Calculated properties

Q: What does hybrid DFT (HSE06) give for Ta2WMo6 intermetallic in C2/m, no. 12?
A: The theoretical band-gap energy is 0.00 eV.

Q: What does hybrid DFT (HSE06) give for the (100) surface of Ca4Sb2N in I4/mmm (7.1 Å film) (remark: doubtful: it includes the strain energy of another functional's geometry)?
A: The γ_surf is 0.76 J/m^2.

Task: estimate the PET-OMAD-S+D3(BJ) (machine-learned potential) result for Se_S in BH3S in Pmc21, no. 26 (1/12 substitution).
Answer: substitution energy E_sub 0.77 eV

Q: What does DFT (r2SCAN) give for the (100) Ca2SrBaSb2O surface in I4mm, no. 107 (7.2 Å thick film)?
A: The average nearest-neighbour interatomic distance is 2.768 Å, the film thickness measured between the outermost atomic centers is 4.902 Å and the separation of the closest pair of atoms is 2.305 Å.

Q: What does vdW-DF3-opt2 give for V_Na× in sodium mercury fluoride (NaHgF3) in R3c, no. 161 (40-atom supercell, referenced to the pure elements) (remark: doubtful: it includes the strain energy of another functional's geometry)?
A: The E_f is 5.79 eV.

Q: What does r²SCAN+D3(BJ) give for a sheet of KSnFI2 in P21/m (1 layer)?
A: The E_f is -1.69 eV per atom.

Q: What does DFT (PBEsol) give for the (110) facet of Ta8Nb intermetallic in I4/mmm, no. 139 (13.9 Å thick film)?
A: The γ_surf is 2.63 J/m^2.

Q: What does hybrid DFT (HSE06) give for Si_Mo in zinc molybdenum oxide in P2/c, no. 13 (1/4 substitution)?
A: The theoretical largest E_g near the Fermi energy is 2.570 eV, the theoretical HOMO-LUMO gap is 2.570 eV, the net magnetic moment of the simulation cell (spin only) is 2 Bohr magnetons and the maximum site-projected spin moment is 0.734 Bohr magnetons.
As measured, undoped ZnMoO4 (wolframite, P2/c) has a band gap of 3.22 eV.